Simulation summary

low-density a-InGaZnO4 (ρ = 5.24 g/cm³), In atom (bonded to 6 O; 3.40 Å from the defect) at an O vacancy holding two H (charge 0; as two H on metals; the missing O was bonded to 1 In, 1 Ga and 1 Zn; nearest metals Ga at 1.7 Å, Zn at 1.8 Å, In at 2.7 Å, Zn at 2.8 Å and In at 3.5 Å)
functional: r2SCAN meta-GGA
remark: such values missed their lab check, which had only other elements; a learned potential made the glass
quadrupole coupling C_Q of ¹¹⁵In: 201 MHz
field-gradient asymmetry η: 0.76